Calculated properties

When KNbO3/Sr0.5Pb0.5HfO3 on KNbO3(001) is calculated with a dielectric-dependent hybrid + SOC, the band offset VBM(KNbO3) − VBM(Sr0.5Pb0.5HfO3) is -0.722 eV, the calculated band gap E_g of KNbO3 is 2.889 eV and the calculated band gap E_g of Sr0.5Pb0.5HfO3 is 3.891 eV. We ran r2SCAN+rVV10 with HSE06 band edges on a chalcopyrite AgAlTe2 (101)/tetragonal CdSnAs2 (101) heterostructure, lattice match 2 (remark: this method missed its lab check) and found that its band offset VBM(AgAlTe2) − VBM(CdSnAs2) is -0.67 eV and its band offset CBM(AgAlTe2) − CBM(CdSnAs2) is 1.10 eV. When the rock salt-structured TiC (001)/CuPd (110) interface is calculated with r2SCAN+rVV10, the W_sep is 2.73 J/m2, the W_ad (capped at 2γ_metal) is 2.73 J/m2, the contact angle (CA) is 66 degrees and the film–substrate separation is 2.06 angstrom. We ran r2SCAN+rVV10 on monoclinic PbTi3O7 (100) deposited on cubic LuNiSb (110) and found that its W_sep is 1.35 J/m2, its shortest film–substrate distance is 2.07 angstrom and its interfacial dipole energy is -0.71 eV.